{"formula": "Sr2HfSnO6", "sg": "Fm-3m, #225", "xc": "r²SCAN", "volume per atom [Å³ per atom]": 14}
{"formula": "CdO", "sg": "Fm-3m", "xc": "vdW-DF-C09", "remark": "doubtful", "electronic density of states near the Fermi level (within about 0.4 eV) [states/eV per atom]": 0.045}